Task: estimate the DFT-PBEsol result for Pd3Ti [Pm-3m] (on the lattice of Pd3Sn).
Answer: mean Fermi velocity 2.258 10⁵ m/s

Q: What does DFT-PBEsol give for hexagonal close-packed Zr (-1.2% uniaxial strain along [11-20]) (remark: doubtful)?
A: The mean Fermi velocity is 2.961 10⁵ m/s.

Q: What does DFT-PBEsol give for orthorhombic AlCu3 [Pmmm] (on the lattice of NiCu3) (remark: doubtful)?
A: The mean Fermi velocity is 9.722 10⁵ m/s.

Q: What does DFT-PBEsol give for B2 CoAl (+1.5% uniaxial strain along [110]) (remark: doubtful)?
A: The mean Fermi velocity is 2.904 10⁵ m/s.

Q: What does DFT-PBE give for α-Ta2C [P-3m1] (+1% uniaxial strain along [0001]) (remark: doubtful)?
A: The mean Fermi velocity is 4.008 10⁵ m/s.

Task: estimate the DFT-r2SCAN result for orthorhombic SrSi [Cmcm] (on the lattice of BaSi) (remark: doubtful).
Answer: mean Fermi velocity 3.814 10⁵ m/s

Q: What does DFT-PBE give for tetragonal ZrS [P4/nmm] (remark: doubtful)?
A: The mean Fermi velocity is 4.716 10⁵ m/s.

Task: estimate the optB88-vdW result for hcp La [P63/mmc].
Answer: mean Fermi velocity 3.584 10⁵ m/s

Q: What does optB88-vdW give for trigonal AgCuAl2 [P3m1]?
A: The mean Fermi velocity is 8.885 10⁵ m/s.

Task: estimate the DFT (LDA) result for nickeline (NiAs) (-1% biaxial strain in the (0001) plane) (remark: doubtful).
Answer: mean Fermi velocity 5.770 10⁵ m/s

Q: What does DFT-PBEsol give for L12 AuCu3 (at 4 GPa) (remark: doubtful)?
A: The mean Fermi velocity is 8.276 10⁵ m/s.

Task: estimate the DFT-PBEsol result for hexagonal YGa2 [P6/mmm] (-2.25% biaxial strain in the (11-20) plane).
Answer: mean Fermi velocity 6.119 10⁵ m/s, Drude plasma energy (mean over directions) 4.928 eV, resistivity times mean free path, ρλ (mean over directions) 14.05 10⁻¹⁶ Ω m², energy relative to the unstrained cell 10.97 meV/atom and mean in-plane stress, positive in tension -3.956 GPa

Task: estimate the WC result for hexagonal TiMoCu2 [P-6m2] (remark: doubtful).
Answer: mean Fermi velocity 2.947 10⁵ m/s

Task: estimate the DFT-PBEsol result for trigonal AgAl [P-3m1].
Answer: mean Fermi velocity 8.565 10⁵ m/s

Task: estimate the DFT-PBEsol result for cubic Ni3Si [Pm-3m] (+0.8% uniaxial strain along [111]).
Answer: mean Fermi velocity 1.659 10⁵ m/s, Drude plasma energy (mean over directions) 1.829 eV, Drude plasma energy (in the basal plane) 1.836 eV, Drude plasma energy (along c) 1.816 eV, resistivity times mean free path, ρλ (mean over directions) 24.58 10⁻¹⁶ Ω m² and resistivity times mean free path, ρλ (in the basal plane) 24.35 10⁻¹⁶ Ω m²

Task: estimate the WC result for 3C-Ag.
Answer: mean Fermi velocity 14.44 10⁵ m/s

Task: estimate the PBEsol+D3(BJ) result for hcp Zn (+2.4% biaxial strain in the (0001) plane) (remark: doubtful).
Answer: mean Fermi velocity 11.93 10⁵ m/s

Task: estimate the DFT (LDA) result for CsCl-type LiAg [Pm-3m] (remark: doubtful).
Answer: mean Fermi velocity 8.627 10⁵ m/s

Q: What does DFT (LDA) give for orthorhombic SrSn [Cmcm] (remark: doubtful)?
A: The mean Fermi velocity is 3.754 10⁵ m/s.

Q: What does DFT-r2SCAN give for AuCu3-type YSn3?
A: The mean Fermi velocity is 7.651 10⁵ m/s.

Q: What does DFT-PBEsol give for L11 PtCu (+4.5% uniaxial strain along [0001], other dimensions held)?
A: The mean Fermi velocity is 7.713 10⁵ m/s, the Drude plasma energy (mean over directions) is 7.051 eV, the Drude plasma energy (in the basal plane) is 7.752 eV, the Drude plasma energy (along c) is 5.383 eV, the resistivity times mean free path, ρλ (mean over directions) is 8.066 10⁻¹⁶ Ω m² and the resistivity times mean free path, ρλ (in the basal plane) is 6.879 10⁻¹⁶ Ω m².

Q: What does DFT-r2SCAN give for trigonal NiGa2 [P-3m1] (remark: doubtful)?
A: The mean Fermi velocity is 6.529 10⁵ m/s.

Q: What does rVV10 give for CsCl-type ScPt (remark: doubtful)?
A: The mean Fermi velocity is 6.663 10⁵ m/s.

Q: What does DFT-PBE give for L12 Ni3Ge [Pm-3m] (+1.6% uniaxial strain along [111])?
A: The mean Fermi velocity is 1.578 10⁵ m/s, the energy relative to the unstrained cell is 2.265 meV/atom and the uniaxial stress, positive in tension is 4.044 GPa.